{"compound": "barium aluminum phosphide Ba₃Al₃P₅", "space_group": "No. 167", "method": "r2SCAN+rVV10", "electron effective mass [m0]": 2.10}
{"compound": "calcium protactinium selenide CaPa₂Se₆", "space_group": "No. 12", "method": "r2SCAN+rVV10", "electron effective mass [m0]": 13.00}
{"compound": "Tl₆Se₂S", "space_group": "No. 12", "method": "r2SCAN+rVV10", "electron effective mass [m0]": 0.31}
{"compound": "Na₂Ni(SeO₄)₂", "space_group": "No. 2", "method": "r2SCAN+U", "electron effective mass [m0]": 0.71}
{"compound": "strontium gadolinium gold selenide SrGdAuSe₃", "space_group": "No. 63", "method": "r2SCAN+rVV10", "electron effective mass [m0]": 0.75}
{"compound": "Ca(ClO₂)₂", "space_group": "No. 68", "method": "r2SCAN+rVV10", "electron effective mass [m0]": 0.76}
{"compound": "C8H8B2F4", "space_group": "P21/c", "method": "r2SCAN+rVV10", "electron effective mass [m0]": 2.90}
{"compound": "Sr₂SeO₅", "space_group": "No. 107", "method": "r²SCAN", "electron effective mass [m0]": 0.63}
{"compound": "potassium lithium niobium oxide K₂LiNbO₄", "space_group": "No. 12", "method": "r²SCAN", "electron effective mass [m0]": 0.59}
{"compound": "inverse perovskite Ca₃SnO", "method": "r²SCAN", "electron effective mass [m0]": 0.08}
{"compound": "Cs₄FeSbCl₁₂", "space_group": "No. 123", "method": "r2SCAN+U+rVV10", "electron effective mass [m0]": 1.60}
{"compound": "silver hafnium selenide Ag₄HfSe₄", "space_group": "No. 121", "method": "r2SCAN+rVV10", "electron effective mass [m0]": 0.28}
{"compound": "cesium potassium silver oxide CsK₂AgO", "space_group": "No. 123", "method": "r2SCAN+rVV10", "electron effective mass [m0]": 0.43}
{"compound": "C₁₂H₁₃B₂N", "space_group": "No. 2", "method": "r2SCAN+rVV10", "electron effective mass [m0]": 9.20}
{"compound": "FrMo(SO₄)₂", "space_group": "No. 147", "method": "r2SCAN+U", "electron effective mass [m0]": 7.80}
{"compound": "CuZn2F6", "space_group": "P21/c", "method": "r²SCAN", "electron effective mass [m0]": 43.00}